DD-PBE0 on HSE06 geometries predicts that Al on La's site next to N on O's site in hexagonal La2O3 (space group P-3m1) (charge 0, spin 1/2, on the O site with 6 La at a mean 2.73 Å, about Cs symmetry, nucleus: La with 6 O at 2.36 to 2.85 Å and 1 N at 2.75 Å, 2.75 Å from the atom with the most spin, mean of 2 alike) (remark: this charge is never the stable one; the isotropic part lacks core polarization) has a ¹³⁹La isotropic hyperfine coupling constant of -15.7 MHz and an anisotropic ¹³⁹La hyperfine coupling constant b (A∥ = a + 2b) of -1.55 MHz.